DFT results

## Co3B7O13Cl (R3c)
r2SCAN+U and HSE06 results
remark: signs depend on the cell's orientation
d15 coefficient: -2.0 pC/N
d22 coefficient: 1.3 pC/N
d31 coefficient: -0.3 pC/N
d33 coefficient: 1.5 pC/N

## Ag2CuPO4 (P1)
DFT (r2SCAN) results
position of the strongest Raman peak: 176 cm^-1
percentage contribution of the strongest mode to the total integrated Raman intensity: 18
scattering efficiency of the strongest Raman-active phonon: 690 ×10⁻⁹ per cm per sr
Raman efficiency (total): 3800 ×10⁻⁹ per cm per sr
average electronic contribution to the dielectric constant: 4.82

## tetragonal hafnium tetrafluoride, 300 K
DFT (r2SCAN) results
third- to second-order force ratio F3/F2 in percent at classical thermal displacements: 15
four-phonon share of heat-carrying phonon scattering in per cent: 5
percentage of lattice thermal conductivity from wave-like tunnelling: 11

## paraelectric antimony sulfoiodide
r2SCAN+rVV10 and r2SCAN results
Frohlich constant for electrons: 1.92
polaron binding energy E_pol (electron): 29 meV
electron polaron effective mass: 0.57 mₑ
Fröhlich α (holes): 2.62
E_bind of the hole polaron: 41 meV
polaron effective mass mp* (holes): 1.5 mₑ

## hexagonal lithium phosphide (P6_3/mmc)
DFT (r2SCAN) results
shortest Li–P distance: 2.44 Å
nearest-neighbour Li–Li distance: 2.50 Å

## ScIn3S6 (R3)
DFT (r2SCAN) results
remark: signs depend on the cell's orientation
SHG coefficient d22: 7.33 pm/V
SHG coefficient d33: -3.34 pm/V
SHG coefficient d11: 2.26 pm/V
SHG coefficient d31: -0.64 pm/V

## MgMnVS4 (Imm2)
DFT (r2SCAN) results
mean phonon frequency ⟨ω⟩ for Mg atoms: 256 cm^-1
mean phonon frequency ⟨ω⟩ for Mn atoms: 188 cm^-1
mean phonon frequency ⟨ω⟩ for V atoms: 206 cm^-1
mean phonon frequency ⟨ω⟩ for S atoms: 232 cm^-1

## RhNb3(PO4)6 (R3), negative charge carriers (e⁻)
HSE06 + SOC results
remark: The electrons are so heavy that they may hop rather than move in bands, which the calculation assumes
peak thermoelectric power factor per relaxation time at 300 K: 6.1 ×10¹⁰ W/(m K² s)
peak thermoelectric power factor per relaxation time at 600 K: 6.0 ×10¹⁰ W/(m K² s)
peak thermoelectric power factor per relaxation time at 900 K: 5.6 ×10¹⁰ W/(m K² s)

## CaSi2O5 (P-1)
DFT (r2SCAN) results
per-axis rms displacement of Ca atoms from equilibrium at 0 K: 0.047 Å
per-axis rms displacement of Si atoms from equilibrium at 0 K: 0.039 Å
per-axis rms displacement of O atoms from equilibrium at 0 K: 0.052 Å

## 3R-calcium disilicide, negative charge carriers (e⁻)
r2SCAN + SOC results
remark: The undoped crystal's own electrons and holes change the coefficient by 10 μV/K or more up to 10²¹ per cm³ at 300 K, up to 10²¹ at 600 K and up to 10²¹ at 900 K, and the second set's often at heavier doping and lower temperature too. Those values hang on the overlap, and on giving electrons and holes the same relaxation time. r2SCAN can close a real gap
S at carrier concentration 1e+18 cm⁻³ and T = 300 K: -36 μV/K
S at carrier concentration 1e+19 cm⁻³ and T = 300 K: -36 μV/K
S at carrier concentration 1e+20 cm⁻³ and T = 300 K: -37 μV/K
S at carrier concentration 1e+21 cm⁻³ and T = 300 K: -34 μV/K

## ZnPdGaO4 (C2/m), 600 K
DFT (r2SCAN) results
ω at 50% κph accumulation (100 nm grains): 83 cm^-1
ω at 90% κph accumulation (100 nm grains): 215 cm^-1

## Sr3Te4O11 (P-1)
DFT (r2SCAN) results
largest component of the Pockels tensor: 0.00 pm/V
maximum electro-optic figure of merit n³r: 0.00 pm/V
highest n³r normalized by the relative permittivity in the field direction: 0.00 pm/V

## TiSnF6 (C2/c)
DFT (r2SCAN) results
position of the strongest infrared absorption band: 495 cm^-1
highest infrared intensity among the vibrational modes: 920 km/mol
infrared intensity sum: 4764 km/mol
highest polar LO phonon frequency: 696 cm^-1

## RbNaS (P4/nmm), negative charge carriers (e⁻)
r2SCAN + SOC results
S at carrier concentration 1e+18 cm⁻³ and T = 300 K: -341 μV/K
S at carrier concentration 1e+19 cm⁻³ and T = 300 K: -158 μV/K
S at carrier concentration 1e+20 cm⁻³ and T = 300 K: -44 μV/K

## sillimanite (Al2SiO5) (Pnma), negative charge carriers (e⁻)
r2SCAN + SOC results
peak thermoelectric power factor per relaxation time at 300 K: 2.7 ×10¹⁰ W/(m K² s)
peak thermoelectric power factor per relaxation time at 600 K: 7.6 ×10¹⁰ W/(m K² s)
peak thermoelectric power factor per relaxation time at 900 K: 14 ×10¹⁰ W/(m K² s)

## omega-zirconium, 600 K
DFT (r2SCAN) results
frequency at 50% cumulative lattice thermal conductivity: 114 cm^-1
frequency at 90% cumulative lattice thermal conductivity: 156 cm^-1